[LAK on r2SCAN geometries] non-crystalline InGaZnO4 formed by cooling at 270 kelvin per picosecond, O atom (bonded to 1 In and 2 Ga; to 3 Ga without the defect; 3.60 Å from the defect) at interstitial H (charge -1; as a hydroxyl; nearest metals Ga at 2.5 Å, Zn at 2.6 Å, Ga at 2.6 Å, In at 2.8 Å and Ga at 3.0 Å) (remark: such values missed their lab check; a learned potential made the glass; metals trap two of the electrons, and in HSE06 such forms are almost never as stable as charge +1; includes a lasting rearrangement of the glass): ¹⁷O QCC (C_Q) = 4.63 MHz